Simulation summary

Task: estimate the an optimally tuned hybrid (PBE-based, with a spin-orbit correction) result for willemite (Zn2SiO4).
Answer: calculated lowest direct band gap minus fundamental band gap from the optimally tuned hybrid 0.00 eV

Q: What does DFT-HSE06 give for monoclinic SrCaTbBiO6 (space group #4) (remark: 4f levels left out)?
A: The calculated E_gap is 3.79 eV.

Q: What does r2SCAN+U give for BaCaMoF7 (space group P21/c)?
A: The bulk modulus B_0 is 50 GPa.

Task: estimate the the study of a defect (r2SCAN, against HSE06's band edges) result for interstitial Fe in Ga4SnO8 (space group C2/m).
Answer: mid-gap defect formation energy in the most favourable chemical-potential limit -0.72 eV and formation energy of the interstitial with the Fermi level at midgap, referenced to the pure element -0.81 eV